Simulation summary

We ran DFT-PBEsol on Pd8Mn (I4/mmm, tetragonal) (spins ferromagnetic) and found that its ΔHf is -0.1 eV/atom. We ran DFT-r2SCAN on La6GeTe3S2 (C2/m, monoclinic) (+1.2% uniaxial strain along [010]) and found that its mean density of states in a window of roughly ±0.4 eV centred on EF is 0.465 states/eV per atom, its energy relative to the unstrained structure is 1.003 meV per atom and its axial stress under uniaxial loading (tensile positive) is 0.830 GPa. When RbKCu4Cl4I2 (Pm) (+4.5% biaxial strain in the (100) plane) is calculated with DFT-PBEsol, the electron effective mass is 0.36 m_0. When Cd3Ir4Fe (P4/mmm, tetragonal) is calculated with r²SCAN+SOC, the calculated VBM–CBM gap is 0.0 eV. We ran DFT-r2SCAN on Be2HgSeTe2 (C222, orthorhombic) and found that its volumetric mass density is 6.787 g/cm³, its mean nearest-neighbor separation is 2.514 Å, its a-axis length is 3.959 Å, its b-axis length is 7.230 Å, its c lattice constant is 9.451 Å and its mean distance d_avg of the 4 nearest atoms from the Be site is 2.451 Å. We ran DFT-r2SCAN on Ir6CrHf (P4/mmm, tetragonal) (remark: doubtful) and found that its μ_orb of the most magnetic element is 0.019 μ_B. When MoCo3Si4 (R3) is calculated with MACE-MPA-0 (machine-learned potential), the atomic volume is 12 Å^3/atom. We ran MACE-MPA-0 (machine-learned potential) on BiBaSbB2O7 (R3, rhombohedral) and found that its ΔHf is -2.2 eV/atom. When SnNiCu4 (C2, monoclinic) (on the lattice of Cu4AuSn) is calculated with DFT-HSE06, the calculated VBM–CBM gap is 0.0 eV. When InZn2Nb (P4/mmm, tetragonal) (on the lattice of NbZn2Al) is calculated with PET-MAD-S 1.6 (machine-learned potential), the stiffness matrix element C44 is 112.9 GPa, the Poisson's ratio (Hill) is 0.286, the speed of sound (longitudinal, polycrystalline) is 5.580 km s⁻¹, the transverse acoustic velocity vT in polycrystalline form is 3.054 km s⁻¹ and the Debye temperature (elastic) is 411.5 K. We ran DFT-r2SCAN on CoMoSi (P4/nmm, tetragonal) and found that its volumetric mass density is 8.086 g/cm³, its mean nearest-neighbor separation is 2.345 Å, its a-axis length is 3.491 Å, its c lattice constant is 6.165 Å and its closest interatomic contact involving molybdenum is 2.561 Å. When Al3AgPr (I4mm, tetragonal) is calculated with DFT-r2SCAN (remark: doubtful: the cell isn't fully relaxed), the atomic volume is 20 Å^3/atom.